Simulation summary

Within DFT-r2SCAN, the Co_Cu + N_i defect complex in cubic copper (Fm-3m) (supercell of 108 sites, pair distance 3.12 Å, 3 shared host neighbours, N with 6 neighbouring Cu) is found to have a shortest N-Cu distance of 1.92 Å.